Computed values

Calculations on CN adsorbed on Ru(0001) with rev-vdW-DF2 yield a net adsorbate charge (Bader partitioning of the electron density) of -0.77 e, a ΔΦ upon adsorption (1 adsorbate per 1.02 nm²) of 0.18 eV and a largest harmonic frequency of the adsorbed species of 1589 cm^-1.
With rev-vdW-DF2, we obtain for atomic Mo adsorbed on Mo(110) precovered with 8.9 C per nm² (1.12 nm² cell) (remark: the surface itself rearranges; the layer rearranges into a lower form than its reference; may include a further rebuilding of the surface) a net adsorbate charge (Bader partitioning of the electron density) of 0.69 e, a ΔΦ_ads of -0.47 eV and a largest harmonic frequency of the adsorbed species of 252 cm^-1.